O-deficient site (V_O) with added Cl close to the a-HfO$_2$/a-SiO$_2$ interface, 5.5 Å into the a-HfO$_2$ from interface 1 by HSE (remark: one site in one model; includes a wider rearrangement of the stack; its depth differs with its charge; not checked against measurements) -> binding energy (positive if bound) relative to a free Cl atom (Fermi level at the CBM of amorphous HfO2) 3.94 eV